First-principles data

Task: estimate the DFT (r2SCAN) result for an excess La atom in non-crystalline HfSiO4 (charge +3, mean over cells' lowest sites) (remark: this method missed its lab check; a learned potential made the glass).
Answer: nearest-neighbour distance from La 2.37 Å